| Crystal | System | Theory | Remark | Cl–Ga bond length [angstrom] | H···acceptor distance of the hydrogen bond accepted from O [angstrom] | Vertical distance above the highest heavy atom of the adsorbate-free surface [angstrom] |
|---|---|---|---|---|---|---|
| am-InGaZnO₄ with a surface OH concentration of 6.9 per nm² | Cl atom (bonded to Ga; accepting an H bond from O; one of 2 alike) of intact adsorbed GaCl3, at a coverage of 0.86/nm² | r2SCAN+rVV10 | one small patch, and a learned potential made the glass; the surface is metastable, as it has a lower form; at best metastable, as a reacted form is lower | 2.17 | 2.20 | 1.3 |